[r2SCAN meta-GGA] monoclinic AgCrO4 (No. 14): mean Ag spin magnetic moment including the spin polarization it induces = 0.63 Bohr magnetons
[r2SCAN meta-GGA] rhombohedral Rb8In11 (No. 167): interstitial electron count per f.u. = 0.07